DFT results

Q: What does DFT (PBEsol) give for Pd3Ni3GeSi5 [P4mm] (-3.6% uniaxial strain along [110])?
A: The density of states within about 0.4 eV of the Fermi level is 0.301 states/eV per atom, the energy relative to the unstrained cell is 13.54 meV/atom and the uniaxial stress, positive in tension is -9.127 GPa.

Q: What does DFT (PBEsol) give for PbGe2Br6 [C2/m] (remark: doubtful: it relaxed to a cell whose proportions differ from the given one's by over 8%)?
A: The volume is 42.2 Å³ per atom.

Task: estimate the optB88-vdW result for LaIrSn2 [Cmcm].
Answer: density of states within about 0.2 eV of the Fermi level 0.477 states/eV per atom

Q: What does HSE06+D3 give for CH3N3O2S [P-1] (+1% uniaxial strain along [001])?
A: The mean electron effective mass is 5.15 electron masses.

Task: estimate the PET-OMAD-S (machine-learned potential) result for V2B [I4/mcm].
Answer: elastic constant C44 185.8 GPa, Poisson's ratio (Hill average) 0.213, longitudinal speed of sound in a polycrystal 8.395 km/s, transverse speed of sound in a polycrystal 5.066 km/s and elastic Debye temperature 767.4 K

Task: estimate the DFT (PBEsol) result for Rh4NiCu [P3m1] (-1.6% strain applied along the [0001] axis).
Answer: volume 12.8 Å³ per atom

Q: What does DFT (PBEsol) give for Ba3C [Cmme]?
A: The formation energy is 0.50 eV per atom.

Q: What does DFT (PBEsol) give for TiMnAu6 [C2/m]?
A: The volume is 16.4 Å³ per atom.

Task: estimate the r2SCAN meta-GGA result for V2Mo3 [R-3m].
Answer: volume 14.6 Å³ per atom

Task: estimate the PBEsol+SOC result for U2N2Se [P-3m1] (remark: doubtful).
Answer: density of states within about 0.2 eV of the Fermi level 1.652 states/eV per atom, largest spin moment on one atom 0.974 μB and largest orbital moment on one atom, in size 1.563 μB
When U2N2Se (P-3m1) is measured, the ordered moment is 2.2 μB (for U, 4.2 K).

Task: estimate the MS-B86bl result for Sn3Pb2Si3 [P3m1].
Answer: formation energy 0.32 eV per atom

Task: estimate the HSE06+D3(BJ) result for C4H6N2O4 [P-1].
Answer: theoretical smallest direct gap 4.813 eV

Q: What does DFT-LDA give for Bi4As2S3 [P-3m1] (remark: doubtful: the gap is so narrow that the bands may be inverted)?
A: The hole mass (harmonic mean over directions) is 0.122 m_e.

Task: estimate the HSE06+D3 result for C2Cl16Si6 [P-1] (4.5 GPa).
Answer: volume 20.6 Å³ per atom

Q: What does DSH give for BaSrNb4O12 [P2/m] ((100) biaxial strain, ε = -2.4%)?
A: The theoretical smallest direct gap is 5.735 eV.
As measured, unstrained Ba0.5Sr0.5Nb2O6 (alloy, P4bm) has a smallest direct gap of 4.4 eV (photoelectrolysis quantum efficiency).

Q: What does HSE06 hybrid DFT give for pyrochlore In2Ge2O7 ((111) biaxial strain, ε = -1.5%)?
A: The theoretical band gap is 3.33 eV.
When unstrained In2Ge2O7 (C2/m) is measured, the band gap is 4.43 eV.